Calculated properties

Task: estimate the DFT-r2SCAN result for Nb4CoIr3 in Pm.
Answer: average distance d_avg from Co to the 11 nearest atoms 2.748 angstrom and average distance d_avg from Ir to the 11 nearest atoms 2.775 angstrom